{"formula": "clean β2(2×4) reconstruction of GaAs(001)", "case": "neutral N atom on As's site, 2.55 nm² cell", "xc": "r2SCAN+rVV10", "remark": "this method missed its lab check", "ΔE_seg(7→1), negative = favourable [eV]": 0.11, "segregation energy from the seventh atomic layer to the third atomic layer (a fourfold site) (negative if favourable) [eV]": -0.54, "segregation energy from the seventh atomic layer to the third atomic layer (a threefold site next to one anion) (negative if favourable) [eV]": 0.28, "energy change on moving the atom from the seventh to the fifth atomic layer, negative if favourable [eV]": -0.27}